[DFT-HSE06] VRh5 (space group Cmmm), (010) face, 16.9 Å film: calculated band gap = 0.00 eV
[DFT (LDA)] ZrCoCu2 (space group I4/mmm), (100) surface, 3.6 Å film: calculated band gap = 0.00 eV
[HLE16] SrAuP (space group P2_13), (001) face, 9.8 Å film: calculated band gap = 0.81 eV
[DFT-HSE06] Hg2Mg3SSe4 (space group Cm): calculated band gap = 1.04 eV
[r2SCAN+D3(BJ)] Sr2CaAg3 (space group P-3m1): calculated band gap = 0.00 eV
[DFT-r2SCAN] InBi, (010) thin film, about 8 Å thick (on the ordered crystal's own axes), with Ga for the outermost In: calculated band gap = 0.00 eV
[HISS] Hf2FeIn (space group P4/mmm), (110) face, 6.4 Å film: calculated band gap = 0.00 eV
[HISS] La2YNi2B2N3 (space group I4/mmm): calculated band gap = 0.00 eV
[DFT (LDA)] TiAgCuGa (space group F-43m): calculated band gap = 0.00 eV
[evGW0@r2SCAN] InBiS2 (space group Cm): calculated band gap = 1.01 eV
[HISS] NbW (space group Fd-3m): calculated band gap = 0.00 eV
[DFT-r2SCAN] Mn9Fe3Co2Ge2 (space group Pm) (remark: doubtful): calculated band gap = 0.00 eV
[DFT-r2SCAN] CoGe2, (100) film, about 7 Å thick, with Ni for the outermost Co: calculated band gap = 0.00 eV
[DFT (LDA)] AgCu2Al2 (space group P4/mbm), (100) face, 10.7 Å film: calculated band gap = 0.00 eV
[mBEEF] K2Al2As2O (space group P-1): calculated band gap = 2.47 eV
[HSE12s] TaNbVW, (110) thin film, about 11 Å thick, with Mo for the outermost Nb: calculated band gap = 0.00 eV
[DFT-PBEsol] SrAuAs (space group P-6m2), (11-20) face, 6.6 Å film: calculated band gap = 0.00 eV
[optB88-vdW] Ga4AlAs5 (space group Imm2), (100) face, 8.1 Å film: calculated band gap = 1.18 eV [experimental value: Al0.2Ga0.8As (alloy, F-43m): band gap = 1.76 eV (film, low temperature, -400 mV bias, photocurrent onset)]
[HSEsol] SrCaSn (space group F-43m), (110) face, 13.6 Å film: calculated band gap = 0.66 eV
[DFT-HSE06] LaRuCoB2 (space group I-4m2), (100) face, 9.4 Å film: calculated band gap = 0.00 eV
[DFT-HSE06] Ti3Sn (space group I4/mmm), (100) face, 8.0 Å film: calculated band gap = 0.00 eV
[DFT-HSE06] LuScMn3FeC4 (space group C2): calculated band gap = 0.00 eV
[HSE06+D3(BJ)] Bi2Sb2STe5 (space group P2/m): calculated band gap = 0.50 eV
[HSEsol] CrPd3Au (space group C2/c), (001) surface, 9.0 Å film (remark: not the ground state): calculated band gap = 0.00 eV